Crystal & Space group & System & Method & Remark & Result \\
\hline
o-HfO₂ & Pca2₁, orthorhombic & C–Ti defect pair (C_O–Ti_Hf), charge -1, spin 1/2, on the O site with 3 Hf at a mean 2.10 Å, about C1 symmetry, nucleus: O with 3 Hf at 2.08 to 2.18 Å and 1 Ti at 2.38 Å, 2.79 Å from the atom with the most spin & r2SCAN on HSE06 geometries & this charge is never the stable one; the electron may be partly the host's own & ¹⁷O quadrupole coupling constant -1.50 MHz; Voronoi atomic spin population ρ 0.033 electrons \\
tetragonal SrTiO₃ & - & Mg–vacancy defect pair (Mg_Ti–V_O), charge +1, spin 1/2, on the O site with 4 Sr and 2 Ti at a mean 2.49 Å, about C1 symmetry, nucleus: O with 2 Ti at 1.95 to 2.23 Å and 3 Sr at 2.63 to 2.89 Å, with the most spin, mean of 2 alike & r2SCAN on HSE06 geometries & this charge is never the stable one; some of the distortion may be the host's own & ¹⁷O quadrupole coupling constant -6.13 MHz; Voronoi atomic spin population ρ 0.423 electrons \\
β-Ga₂O₃ & C2/m, monoclinic & Fe–Li defect pair (Fe_Ga–Li_Ga), charge -2, spin 5/2, on the Ga site with 6 O at a mean 2.00 Å and the Ga site with 6 O at a mean 2.00 Å, about C1 symmetry, nucleus: O with 2 Ga at 1.82 to 1.92 Å and 1 Fe at 2.03 Å, 2.03 Å from the atom with the most spin & r2SCAN on HSE06 geometries & - & ¹⁷O quadrupole coupling constant 4.28 MHz; Voronoi atomic spin population ρ 0.111 electrons \\
monoclinic ZrO₂ & P2₁/c, monoclinic & Mn replacing Zr (Mn_Zr), charge +2, spin 1/2, about C1 symmetry, nucleus: O with 3 Zr at 2.16 to 2.23 Å, 2.96 Å from the atom with the most spin & r2SCAN on HSE06 geometries & the ground state is unsure; may be spin-contaminated & ¹⁷O quadrupole coupling constant -11.2 MHz; Voronoi atomic spin population ρ -0.702 electrons \\
ZrSiO4 & I41/amd & La on Zr's site next to interstitial H, charge +2, spin 1, about C1 symmetry, nucleus: O with 1 Si at 1.66 Å and 2 Zr at 2.23 to 2.31 Å, 7.93 Å from the atom with the most spin & r2SCAN on HSE06 geometries & the defect's images may have set the spin's place & ¹⁷O quadrupole coupling constant -4.59 MHz; Voronoi atomic spin population ρ 0.385 electrons \\
C-type Y₂O₃ & - & N–vacancy defect pair (N_O–V_Y), charge 0, spin 1, on the Y site with 6 O at a mean 2.28 Å, about C1 symmetry, nucleus: O with 4 Y at 2.29 to 2.31 Å, 3.71 Å from the atom with the most spin & DD-PBE0 on HSE06 geometries & the sign means little, as η is near 1 & ¹⁷O quadrupole coupling constant 0.82 MHz \\
hafnium zirconium oxide (HfZrO₄) & Pc, monoclinic & W replacing Hf (W_Hf), polar orthorhombic phase, Hf and Zr in alternate (001) planes, charge -2, spin 1, about C1 symmetry, nucleus: O with 2 Zr at 1.99 to 2.10 Å and 1 W at 2.07 Å, 2.07 Å from the atom with the most spin & DD-PBE0 on HSE06 geometries & this charge is never the stable one; the sign means little, as η is near 1 & ¹⁷O quadrupole coupling constant -1.92 MHz \\
zircon-type HfSiO₄ & - & P–Y defect pair (P_Si–Y_Hf), charge +1, spin 1/2, about Cs symmetry, nucleus: O with 1 Si at 1.59 Å, 1 Hf at 2.12 Å and 1 Y at 2.35 Å, 2.52 Å from the atom with the most spin & r2SCAN on HSE06 geometries & - & ¹⁷O quadrupole coupling constant -2.70 MHz; Voronoi atomic spin population ρ 0.039 electrons \\